DFT results

initially bare Ni(100), after adsorbing 1.0 H per nm², 0.96 nm² cell | r2SCAN+rVV10 (remark: from a provisional projection) | mean H-Ni ICOHP (added H bonded to 4 Ni) -1.08 eV | mean H-Ni bond order ICOBI (added H bonded to 4 Ni) 0.15